polar orthorhombic (Pca21) ZrO2 with Ca on 3.12% of the cation sites and compensating vacancies on 1.56% of the O sites, (111) film at -1% biaxial strain, one quasi-random Zr31CaO63 cell, uniform polarization reversal through the tetragonal structure | LDA (remark: the same calculation in r2SCAN+rVV10 missed its lab check; real films switch at far lower fields) | forward-switching intrinsic E_c, from the steepest gradient of the energy–polarization path: 8.1 MV/cm | backward intrinsic coercive field (maximum-slope estimate from the switching path): 7.7 MV/cm
surface reaction CH3OH* + Br* ⟶ CH3O* + HBr* on the Mo(321) slab | r²SCAN+rVV10//rev-vdW-DF2 (remark: not checked against measurements) | energy of reaction with all species adsorbed separately: 1.12 eV
an extra Sn atom in amorphous InGaZnO4, charge +4, Fermi level at mid-gap, mean over cells' lowest sites | HSE06 on r²SCAN geometries (remark: not checked against measurements; a learned potential made the glass) | solution energy with a gas-phase Sn atom as reference: -7.29 eV
substrate-free Hf0.5Zr0.5O2 film with a thickness of 6 cation layers, cut parallel to the (100) plane of the polar Pca21 crystal, polar axis c, Hf and Zr in alternate planes, 1×2 cell, bare, doped with 2 Y for Hf and 1 O vacancy per 51 Å² cell, dopants in the middle layers | one-shot HSE06 on r²SCAN+rVV10 orbitals and geometries (remark: not checked against measurements; the doped film is only metastable; the k-mesh can miss a band edge) | ionisation energy (face with the higher vacuum level before doping): 8.17 eV | ionisation energy (face with the lower vacuum level before doping): 8.42 eV | electron affinity (face with the higher vacuum level before doping): 2.92 eV | electron affinity (face with the lower vacuum level before doping): 3.17 eV | calculated VBM–CBM gap (counting any surface states): 5.2 eV
a-SiO2 surface, OH coverage 4.1 nm⁻², reaction O-H* + O-ZrCl3* → (O)2ZrCl2* + HCl (later ligand exchange; following O-H* + ZrCl4 → O-ZrCl3* + HCl; the grafted Zr is bonded to one O and one OH of the surface), A = 1.45 nm² per surface cell | ωB97M-V//r²SCAN+rVV10 with a CCSD(T) cluster correction (remark: not checked against measurements; one patch of a glass that a learned potential made) | energy change of reaction, final state = separated products: 0.80 eV | reaction energy ΔE before by-product desorption, products adsorbed: 0.55 eV | desorption energy of the gaseous product: 0.25 eV
amorphous Si3N4 with 4.3 NH2 and 4.3 NH per nm², reaction N-H* + SiMe3(NMe2) → N-SiMe3* + HNMe2 (first ligand exchange), A = 1.16 nm² per surface cell | r²SCAN+rVV10 (remark: not checked against measurements; its edge-sharing tetrahedra may be unusually reactive; one patch of a glass that a learned potential made) | reaction energy from separated reactants to separated products: -0.42 eV | pre-desorption reaction energy, from separated reactants to adsorbed products: -0.91 eV | desorption energy of the gaseous product: 0.50 eV
gas-phase reaction SiH3(nPr) → SiH4 + propene | ωB97M-V//PBE0-D3(BJ) (remark: not checked against measurements) | enthalpy change of the reaction at 298 K: 112.4 kJ/mol | reaction free energy at 298 K and 1 bar: 70 kJ/mol | reaction free energy at 500 K and 1 bar: 41 kJ/mol | reaction free energy at 700 K and 1 bar: 12 kJ/mol
*BBB → *B2 + *B over Ru(10-15) | optB88-vdW//rev-vdW-DF2 (remark: the same calculation in rev-vdW-DF2 missed its lab check) | activation energy from the adsorbed reactant: 0.62 eV
Cu (Fm-3m, no. 225), freestanding (111) thin film (t = 1.24 nm), 6 atomic planes, ordered array of 9 O adatoms per nm² on the upper surface | r2SCAN (remark: magnetic here, unlike the bulk, perhaps spuriously) | O height above the topmost atom of the film: 1.01 Å | minimum distance between adsorbed O and its nearest Cu neighbor: 1.85 Å
MFM capacitor at V = 0 (film: Pca21 HfO2 (001), both electrodes: TiN (111) with Ti termination), thickness: 8 cation planes, electrodes: TiN (B1) strained to the film, model: abrupt single-domain, P reference: cubic fluorite | r²SCAN+rVV10 (remark: not checked against measurements) | electric field across the film thickness (negative when opposing the polarisation): 0.0 MV/cm
InGaZnO4 in a low-density amorphous state at 5.24 g/cm³, hydroxyl's O at interstitial H (charge +1) | LAK with a full core hole on r²SCAN geometries (remark: such values missed their lab check; a learned potential made the glass; some sites aren't minima in HSE06; some sites include a lasting rearrangement of the glass) | O K-edge absorption onset shift relative to the same atom without the defect, maximum over 16 sites: 2.60 eV | site-to-site variation in the shift of the oxygen K-edge onset (1σ, 16 sites): 0.34 eV | avg. O K-edge XAS ΔE_onset (3 sites bonded to 1 Ga + 1 Zn, ref. same atom without defect): 1.73 eV | avg. O K-edge XAS ΔE_onset (3 sites bonded to 2 In + 1 Zn, ref. same atom without defect): 2.27 eV | avg. O K-edge XAS ΔE_onset (3 sites bonded to 1 In + 1 Ga, ref. same atom without defect): 2.02 eV | avg. O K-edge XAS ΔE_onset (3 sites bonded to 1 In + 2 Zn, ref. same atom without defect): 2.16 eV
GaAs(110) slab, initially bare, with Cl surface coverage of 17.7 atoms per square nanometre, removal of one surface atom as GaCl3(g), surface area of 1.35 nm² per cell | rev-vdW-DF2//r²SCAN+rVV10 (remark: not checked against measurements; a rebuilt layer, which a real surface needn't reach; an upper bound) | energy cost of removal at the easiest site found, with any ligands abstracted from the surface: 0.83 eV
gas-phase reaction S(OEt)2 → S(OH)(OEt) + C2H4 | PBE0-D3(BJ)//ωB97M-V (remark: not checked against measurements) | single-step enthalpy barrier at 298 K: 227.2 kJ/mol
Cl_O defect in a-In-Zn-O (In/Zn = 2/1), O site, first-shell In at 2.05, 2.10, 2.20 and 2.34 Å in the undefected cell | HISS (remark: a learned potential made the glass; not checked against measurements; one site in one model; includes a lasting rearrangement of the glass) | O vacancy filling energy relative to ½Cl2 (q = 0 empty, q = +1 filled, E_F at the CBM, negative if exothermic): -2.37 eV | O vacancy filling energy relative to ½Cl2 (q = +2 empty, q = +1 filled, E_F at the CBM, negative if exothermic): -1.04 eV
[WO3(O2)]²⁻ in aqueous solution, roughly trigonal bipyramidal, singlet, ligand bound by 2 O; ligand, in any protonation state: peroxide | ωB97M-V/SMD//B3LYP-D4 with no outer waters | intrinsic atomic orbital partial charge on tungsten: 2.02 e | intrinsic atomic orbital (IAO) charge of the O2 ligand: -1.19 e | average net charge per oxo ligand from IAO population analysis: -0.94 e
amorphous multicomponent oxide with In, Ga and Zn cations in a mole ratio of 5:1:3, In atom (bonded to 6 O at 2.08 to 2.39 Å), pristine, quenched model 2 | r²SCAN with semicore states (remark: such values missed their lab check, which had only other elements; a learned potential made the glass) | ¹¹⁵In NMR quadrupolar coupling parameter C_Q: -97 MHz